According to HSE, SnBaGeAs2 in #105 has a calculated smallest direct band-gap energy E_g,dir of 1.02 eV, a crystallographic density D_x of 5.43 g/cm^3 and a decomposition energy ΔE_d (compound minus competing phases) of 3 meV atom⁻¹.

According to HSE, BeNa6O4 in #186 has a calculated smallest direct band-gap energy E_g,dir of 3.65 eV.

At the r2SCAN+rVV10 level, La2Ba3Ge2Se4 in #166 shows an elastic shear modulus of 25 GPa and a modulus of elasticity in tension of 65 GPa.

At the r2SCAN+rVV10 level, Mo2Ga3S7 in #174 shows a net magnetization of 0.0 μB per atom.

According to r²SCAN, Nd2SbO in #129 has a ΔH_f of -2.3 eV per atom.

According to r²SCAN, Al4MgSiP6 in #24 has a ΔH_f of -0.7 eV per atom.

At the r²SCAN level, SnIn3N4 in #215 shows a root mean square Fermi velocity of 6.14 10⁵ m/s, a plasma energy along the a direction of 3.43 eV, a ħω_p,b of 3.43 eV and a plasma energy along the c direction of 3.43 eV.

At the HSE level, Be2AgBTe4 in #121 shows a calculated smallest direct band-gap energy E_g,dir of 2.61 eV.

At the r2SCAN+rVV10 level, AlSi4C4N in #160 shows an elastic shear modulus of 182 GPa and a modulus of elasticity in tension of 430 GPa.

According to r2SCAN+rVV10, LiW2O4Br5 in P-1 has an elastic shear modulus of 9 GPa and a modulus of elasticity in tension of 23 GPa.

According to r²SCAN, the (11-20) surface of Rb2KAg9Au6 in P6/mmm has a workfunction of 3.4 eV.

According to r2SCAN+rVV10, a (10-10) slab of Au3Ag3Ge10P12 in #160 (remark: may be polar) has a surface formation energy of 1.0 J m⁻².

According to rev-vdW-DF2, Ge3As2Te6 in #160 has a net magnetization of 0.0 μB per atom.

According to r²SCAN, Sc2Na15Se3 in #166 has a ΔH_f of -0.5 eV per atom.

At the r²SCAN level, Rb3O in P63/mcm (spin-orbit: if heavy) shows a r2SCAN resistivity of a square wire of width 8 nm at 300 K, including any spin-orbit correction of 63.4 μΩ·cm.

According to r2SCAN+U, with HSE06's ε∞, ordered Ba0.25Sr0.75MnO3 in #166 has a highest optical phonon frequency for q → 0 including the nonanalytic term of 767 cm-1 and a largest principal refractive index of 2.76.